Computed values

Calculations on the zirconium iron palladium silicide ZrFePdSi$_2$ in I-4m2 with r2SCAN yield an average DOS within approximately ±0.2 eV of the Fermi level of 0.474 states/eV per atom.
Calculations on HfTi3Si4 in Pmmm (-0.5% biaxial strain in the (010) plane) with PBEsol yield an a of 3.642 Å, a unit cell dimension b of 4.296 Å, a c-axis length of 7.570 Å, a density ρ of 6.090 g/cm3, a mean NN distance of 2.607 Å and a shortest center-to-vertex distance in the Hf coordination polyhedron of 2.678 Å.
With rigid-ion Morse (force field), we obtain for Ge$_2$SnSiO$_8$ in Immm (biaxially strained by -2.4% in the (010) plane) an average volume per atom of 9 Å³ per atom.
With r2SCAN, we obtain for the indium aluminum gallium phosphide In$_6$AlGaP$_8$ in Amm2 a density ρ of 5.322 g/cm3, a mean NN distance of 2.534 Å, an a of 10.66 Å, a unit cell dimension b of 7.769 Å, a c-axis length of 7.788 Å and an avg. NN distance at the P site (2 neighbors) of 2.576 Å.
With r2SCAN, we obtain for ThCr2Si2-type SrPd$_2$Sb$_2$ a formation energy per atom of -0.8 eV/atom.
Calculations on Mo$_2$Se$_3$Te in P-3m1 (P-3m1 ordering, 6% unlike pairs) with LDA (remark: doubtful: it includes the strain energy of another functional's geometry) yield a relative energy taking the P3m1 atomic ordering with 6% unlike-species pairs as zero of 1.877 meV atom⁻¹.
Calculations on W$_4$S$_3$Se$_5$ in P3m1 (biaxially strained by -1% in the (0001) plane) with r²SCAN+D3(BJ) (remark: doubtful) yield an electron band mass of 0.42 m₀.
With PBEsol, we obtain for Co$_2$GeSi in P2$_1$ (-0.75% axial strain in the [100] direction) an average volume per atom of 11 Å³ per atom.
Calculations on PbFe2SnO6 in P4/mmm with PBEsol yield a density ρ of 8.069 g/cm3, a mean NN distance of 2.055 Å, an a of 5.368 Å, a c-axis length of 3.811 Å and an avg. NN distance at the Fe site (6 neighbors) of 1.901 Å.
Calculations on CsCl-type AuMn with PBE (remark: not the ground state) yield a net magnetic moment μ of 2.1 Bohr magnetons per atom.
With MS2, we obtain for the hafnium niobium nitride HfNb$_2$N$_3$ in P-3m1 an average DOS within approximately ±0.2 eV of the Fermi level of 0.433 states/eV per atom.
Calculations on CsCl-type SiRu in Pm-3m (at 3 GPa) with optB88-vdW yield an average volume per atom of 13 Å³ per atom.